First-principles data

cubic scandium indium nitride (ScIn3N4) (space group Pm-3m), point defect Zr_Sc, 1 out of 4 | SevenNet-0+D3(BJ) (machine-learned potential) | energy of substitution 1.35 eV
trigonal SSe3SnZr (space group P3m1), point defect P_S, 1 out of 4 | LDA | energy of substitution 2.34 eV
MgZnO2 (space group Pmmm), Au substituting for Mg (site 1 of 2), 1 in 12 | PBEsol | energy of substitution 7.54 eV
hexagonal GeSi (space group P63mc), point defect Bi_Ge (site 1 of 2), 1 out of 16 | MACE-MPA-0 (machine-learned potential) | energy of substitution 1.22 eV
GeSi9 (space group Cm), P substituting for Si (site 1 of 5), 1 in 27 | LDA (remark: doubtful: it includes the strain energy of another functional's geometry) | energy of substitution 0.20 eV
hexagonal MoNbS2Se2 (space group P-6m2), point defect Sb_Mo, 1 out of 4 | rev-vdW-DF2 | energy of substitution 4.34 eV
cubic Laves phase Al2Lu, point defect Ca_Lu, 1 out of 8 | PBEsol | energy of substitution 0.64 eV
cubic SrTiO3 (space group Pm-3m), Pb substituting for Sr, 1 in 7 | PBEsol | energy of substitution 4.43 eV
triclinic lanthanum scandium tantalum oxide (LaScTa2O8) (space group P1), point defect P_O (site 3 of 8), 1 out of 16 | MACE-MPA-0 (machine-learned potential) | energy of substitution 6.50 eV
rhombohedral sodium lithium tantalum oxide (NaLiTa2O6) (space group R3), point defect W_Ta (site 2 of 2), 1 out of 8 | r2SCAN (remark: doubtful: it includes the strain energy of another functional's geometry) | energy of substitution 3.90 eV
InSc₃N₄ (space group #25), mercury-for-scandium substitution (site 3 of 3), under +2% of biaxial strain in the (001) plane ({10-10} on the underlying hexagonal axes), 1 in 12 | PBE | energy of substitution 6.99 eV
hexagonal tungsten molybdenum selenide (WMoSe4) (space group P-6m2), vanadium at the W position, 1 out of 4 | rev-vdW-DF2 | energy of substitution -0.33 eV
tetragonal CoCu2Al intermetallic (space group P4mm), point defect Pt_Cu (next to 2 Al, 4 Co and 8 Cu), 1 out of 16 | r2SCAN (remark: doubtful: it includes the strain energy of another functional's geometry) | energy of substitution -0.54 eV
monoclinic gallium aluminum arsenide (Ga3AlAs4) (space group Pm), point defect Si_Ga (site 1 of 3), 1 out of 12 | MACE-MPA-0+D3(BJ) (machine-learned potential) | energy of substitution 0.57 eV
cubic BaO6SrTiZr (space group F-43m), point defect Bi_Ti, 1 out of 4 | revPBE (remark: doubtful: it includes the strain energy of another functional's geometry) | energy of substitution 7.50 eV
niobium tungsten molybdenum sulfide (Nb2W2MoS10), point defect Se_S (site 4 of 5) in a sheet, 1 out of 20 | LDA (remark: doubtful: it includes the strain energy of another functional's geometry) | energy of substitution 0.76 eV
tetragonal calcium copper tin selenide (CaCu2SnSe4) (space group I-4), point defect Co_Cu (site 1 of 2), 1 out of 8 | MACE-MPA-0 (machine-learned potential) | energy of substitution 0.66 eV
A15 triniobium tin (space group Pm-3n), point defect Pb_Sn, 1 out of 8 | PBEsol | energy of substitution 1.11 eV
trigonal CGe2Si2Sn (space group P3m1), point defect P_C, 1 out of 4 | r2SCAN+D3(BJ) (remark: doubtful: it includes the strain energy of another functional's geometry) | energy of substitution -1.06 eV
monoclinic gallium aluminum oxide (Ga3AlO6) (space group Cm), point defect Sc_Ga (site 3 of 3), 1 out of 9 | LAK (remark: doubtful: it includes the strain energy of another functional's geometry) | energy of substitution -3.13 eV
HfZrN2 (space group Pmma), O substituting for N (next to 4 Hf and 2 Zr), 1 in 16 | r2SCAN (remark: doubtful: it includes the strain energy of another functional's geometry) | energy of substitution -1.55 eV
trigonal cobalt nickel silicide (Co2NiSi6) (space group P-3m1), point defect Zn_Si (next to 4 Co), 1 out of 24 | PBE (remark: doubtful) | energy of substitution 1.05 eV
Li2TaNbO6 (space group R3), Zn substituting for Li (site 1 of 2), 1 in 8 | PBEsol | energy of substitution 2.94 eV
rhombohedral scandium aluminate (space group R32), point defect In_Sc, 1 out of 8 | SevenNet-l3i5 (machine-learned potential) | energy of substitution 4.98 eV